Computed values

| crystal | case | theory | remark | ¹⁷O C_Q [MHz] |
|---|---|---|---|---|
| amorphous InGaZnO4 | O atom (bonded to 2 Ga and 2 Zn at 1.87 to 2.06 Å), defect-free, quenched sample 8 | LAK on r²SCAN geometries | such values missed their lab check; a learned potential made the glass; the sign means little, as η is near 1 | -2.50 |